Calculated properties

## gaseous BHF, name: fluorohydridoboron
G0W0@ωB97X-D3(BJ)//ωB97X-D3(BJ) results
remark: not checked against measurements
binding energy of occupied level 7 counted down from the HOMO, degenerate levels counted once: 20.1 eV
binding energy of occupied level 8 counted down from the HOMO, degenerate levels counted once: 38.8 eV

## gaseous OsOF4, name: tetrafluorooxoosmium
G0W0@ωB97X-D3(BJ)//ωB97X-D3(BJ) results
remark: not checked against measurements
binding energy of occupied level 7 counted down from the HOMO, degenerate levels counted once: 18.3 eV
binding energy of occupied level 8 counted down from the HOMO, degenerate levels counted once: 18.5 eV
binding energy of occupied level 9 counted down from the HOMO, degenerate levels counted once: 18.7 eV
binding energy of occupied level 10 counted down from the HOMO, degenerate levels counted once: 18.8 eV
binding energy of occupied level 11 counted down from the HOMO, degenerate levels counted once: 32.6 eV
binding energy of occupied level 12 counted down from the HOMO, degenerate levels counted once: 37.0 eV

## gaseous MeNO2, name: nitromethane
G0W0@ωB97X-D3(BJ)//ωB97X-D3(BJ) results
binding energy of occupied level 7 counted down from the HOMO, degenerate levels counted once: 18.6 eV

## gaseous GeH2(NHMe2), name: (dimethylamine)dihydridogermanium
G0W0@ωB97X-D3(BJ)//ωB97X-D3(BJ) results
binding energy of occupied level 7 counted down from the HOMO, degenerate levels counted once: 16.3 eV
binding energy of occupied level 8 counted down from the HOMO, degenerate levels counted once: 17.6 eV
binding energy of occupied level 9 counted down from the HOMO, degenerate levels counted once: 18.0 eV

## gaseous AuMe(C2H4), name: (ethylene)(methyl)gold
G0W0@ωB97X-D3(BJ)//ωB97X-D3(BJ) results
remark: not checked against measurements
binding energy of occupied level 7 counted down from the HOMO, degenerate levels counted once: 13.4 eV
binding energy of occupied level 8 counted down from the HOMO, degenerate levels counted once: 14.0 eV
binding energy of occupied level 9 counted down from the HOMO, degenerate levels counted once: 15.9 eV
binding energy of occupied level 10 counted down from the HOMO, degenerate levels counted once: 17.2 eV
binding energy of occupied level 11 counted down from the HOMO, degenerate levels counted once: 20.6 eV
binding energy of occupied level 12 counted down from the HOMO, degenerate levels counted once: 21.0 eV

## gaseous SiH3(nBu), name: butylsilane
G0W0@ωB97X-D3(BJ)//ωB97X-D3(BJ) results
binding energy of occupied level 7 counted down from the HOMO, degenerate levels counted once: 13.9 eV
binding energy of occupied level 8 counted down from the HOMO, degenerate levels counted once: 14.9 eV
binding energy of occupied level 9 counted down from the HOMO, degenerate levels counted once: 16.3 eV
binding energy of occupied level 10 counted down from the HOMO, degenerate levels counted once: 17.6 eV
binding energy of occupied level 11 counted down from the HOMO, degenerate levels counted once: 19.5 eV

## gaseous Pd(OAc)2, name: bis(acetato)palladium
G0W0@ωB97X-D3(BJ)//ωB97X-D3(BJ) results
remark: not checked against measurements
binding energy of occupied level 7 counted down from the HOMO, degenerate levels counted once: 12.3 eV
binding energy of occupied level 8 counted down from the HOMO, degenerate levels counted once: 12.6 eV
binding energy of occupied level 9 counted down from the HOMO, degenerate levels counted once: 13.1 eV
binding energy of occupied level 10 counted down from the HOMO, degenerate levels counted once: 14.3 eV
binding energy of occupied level 11 counted down from the HOMO, degenerate levels counted once: 14.8 eV
binding energy of occupied level 12 counted down from the HOMO, degenerate levels counted once: 16.3 eV

## gaseous SiClBr3, name: tribromochlorosilane
G0W0@ωB97X-D3(BJ)//ωB97X-D3(BJ) results
binding energy of occupied level 7 counted down from the HOMO, degenerate levels counted once: 17.7 eV

## gaseous TaH2F2, name: difluorodihydridotantalum
G0W0@ωB97X-D3(BJ)//ωB97X-D3(BJ) results
remark: not checked against measurements
binding energy of occupied level 7 counted down from the HOMO, degenerate levels counted once: 16.6 eV
binding energy of occupied level 8 counted down from the HOMO, degenerate levels counted once: 17.4 eV
binding energy of occupied level 9 counted down from the HOMO, degenerate levels counted once: 36.2 eV
binding energy of occupied level 10 counted down from the HOMO, degenerate levels counted once: 37.0 eV

## gaseous RuOF, name: fluorooxoruthenium
G0W0@ωB97X-D3(BJ)//ωB97X-D3(BJ) results
remark: not checked against measurements; a ground state's spin is unsure
binding energy of occupied level 7 counted down from the HOMO, degenerate levels counted once: 15.2 eV
binding energy of occupied level 8 counted down from the HOMO, degenerate levels counted once: 15.5 eV
binding energy of occupied level 9 counted down from the HOMO, degenerate levels counted once: 16.4 eV
binding energy of occupied level 10 counted down from the HOMO, degenerate levels counted once: 16.8 eV
binding energy of occupied level 11 counted down from the HOMO, degenerate levels counted once: 29.5 eV
binding energy of occupied level 12 counted down from the HOMO, degenerate levels counted once: 35.4 eV

## gaseous HfCl(OMe), name: chloro(methoxo)hafnium
G0W0@ωB97X-D3(BJ)//ωB97X-D3(BJ) results
remark: not checked against measurements; the spin-orbit correction may lower a closed shell slightly too much
binding energy of occupied level 7 counted down from the HOMO, degenerate levels counted once: 22.6 eV
binding energy of occupied level 8 counted down from the HOMO, degenerate levels counted once: 24.1 eV
binding energy of occupied level 9 counted down from the HOMO, degenerate levels counted once: 30.8 eV

## gaseous W(N2), name: (dinitrogen)tungsten
G0W0@ωB97X-D3(BJ)//ωB97X-D3(BJ) results
remark: not checked against measurements; a ground state's spin is unsure
binding energy of occupied level 7 counted down from the HOMO, degenerate levels counted once: 16.8 eV
binding energy of occupied level 8 counted down from the HOMO, degenerate levels counted once: 20.5 eV
binding energy of occupied level 9 counted down from the HOMO, degenerate levels counted once: 20.9 eV
binding energy of occupied level 10 counted down from the HOMO, degenerate levels counted once: 34.8 eV